DFT results

We ran r²SCAN on InAuS2 (space group No. 13) and found that its EFG tensor eigenvalue V_zz for Au is -43.3 ×10²¹ V/m², its electric field gradient asymmetry η at the gold nucleus is 0.01, its Au quadrupolar coupling constant C_Q (absolute value) is 573 MHz and its highest zero-field quadrupole resonance frequency of the Au nuclei is 286 MHz. We ran r2SCAN with HSE06 band edges on Sb vacancy in double perovskite Ba2YSbO6 (space group Fm-3m) and found that its unpaired electron count at charge +3 is 2, its unpaired electron count at charge +2 is 1, its unpaired electron count at charge +1 is 2, its unpaired electron count at charge 0 is 1 and its unpaired electron count at charge -1 is 0.00. When the 197Au Mössbauer spectrum of PtAuSb (space group C2/m) is calculated with r²SCAN, the Mössbauer quadrupole splitting of gold is -1.22 mm/s, the EFG tensor eigenvalue V_zz for Au is -10.5 ×10²¹ V/m² and the electric field gradient asymmetry η at the gold nucleus is 0.74. When La7CoAu2 (space group C2/c) is calculated with r²SCAN, the Au quadrupolar coupling constant C_Q (absolute value) is 220 MHz and the highest zero-field quadrupole resonance frequency of the Au nuclei is 113 MHz. When antisite Zr on the vanadium sublattice (Zr(V)) in V2ZrCaO8 (space group No. 119) (site 2b at 0 0 0.5, in the growth that favours it most) is calculated with r2SCAN with HSE06 band edges, the midgap formation energy is 3.02 eV. We ran r²SCAN on a neutral Al-site vacancy (V(Al)) in AlRhY4 (space group No. 216) (Al-rich) (remark: ends as Rh on Al's site, 4.9 Å from a vacancy of Rh) and found that its net magnetic moment change Δμ is 0.0 μ_B. In experiments on CuO (C2/c), the ordered moment is 0.65 μB (for Cu). When monoclinic CuO (space group No. 15) is calculated with B3LYP, the spin contribution to the Cu magnetic moment is 0.67 μ_B. We ran r²SCAN on a N–vacancy defect pair (N(O)–V(O)) in quartz (SiO2) (space group No. 154) (remark: N_O–v_O(+1) is lower with its parts further apart) and found that its (+/-) defect level above the top of the valence band is 2.92 eV. When AlMnVC (space group No. 164) is calculated with r²SCAN, the universal anisotropy is 0.06. We ran r²SCAN on KOsF6 (space group R-3) and found that its Os quadrupolar coupling constant C_Q (absolute value) is 68.4 MHz and its highest zero-field quadrupole resonance frequency of the Os nuclei is 34.2 MHz. We ran r2SCAN with spin–orbit coupling on mobile electrons in orthorhombic antiperovskite Sr3SiO (remark: The undoped crystal's own electrons and holes change the coefficient by 10 μV/K or more up to 10¹⁸ per cm³ at 600 K and up to 10¹⁹ at 900 K, and the second set's often at heavier doping and lower temperature too. Those values hang on the gap, and on giving electrons and holes the same relaxation time. r2SCAN usually makes a gap too narrow. HSE06 gives these bands a gap of 0.71 eV) and found that its thermopower S with 1e+21 carriers/cm³ at 600 K is -47 uV/K. We ran r²SCAN on Pd3Pt2 (space group I4/mmm) and found that its EFG tensor eigenvalue V_zz for Pt is -0.67 ×10²¹ V/m² and its electric field gradient asymmetry η at the platinum nucleus is 0.00. We ran r²SCAN on Sr3RhRu2O9 (space group P-3m1) and found that its Weiss constant θ is 139 K, its spin-wave stiffness constant D is 466 meV Å² and its A_exch is 5.9 pJ/m. When Pd2IrHf (space group No. 123) is calculated with r²SCAN, the EFG tensor eigenvalue V_zz for Hf is 6.96 ×10²¹ V/m², the Hf quadrupolar coupling constant C_Q (absolute value) is 567 MHz, the highest zero-field quadrupole resonance frequency of the Hf nuclei is 122 MHz, the EFG tensor eigenvalue V_zz for Ir is -10.3 ×10²¹ V/m² and the electric field gradient asymmetry η at the iridium nucleus is 0.00. We ran r2SCAN+rVV10 on the tetragonal NbAs (001)/tetragonal BaSe3 (001) interface and found that its dipole-induced potential shift at the interface is -0.44 eV. We ran r²SCAN on a neutral Hf-site vacancy (V(Hf)) in Au2ZrHf (space group No. 99) (Hf-rich) (remark: ends as Au on Hf's site, 3.3 Å from a vacancy of Au) and found that its net magnetic moment change Δμ is 0.0 μ_B.